First-principles data

Crystal, Space group, Case, Theory, CQ(⁶⁹Ga) [MHz], net spin within the atom's Voronoi cell [electrons]
wurtzite GaN, P63mc, "Li on Ga's site next to Si on Ga's site, charge +1, spin 1, about C1 symmetry, nucleus: Ga with 4 N at 1.92 to 1.98 Å, 1.94 Å from the atom with the most spin", DD-PBE0 on HSE06 geometries, -14.7, -0.005
β-Ga2O3, -, "tin incorporated on the gallium sublattice complexed with iron incorporated on the gallium sublattice, charge +1, spin 5/2, on the Ga site with 6 O at a mean 2.00 Å and the Ga site with 6 O at a mean 2.00 Å, about C1 symmetry, nucleus: Ga with 4 O at 1.83 to 1.86 Å, 3.26 Å from the atom with the most spin", DD-PBE0 on HSE06 geometries, 14.3, 0.005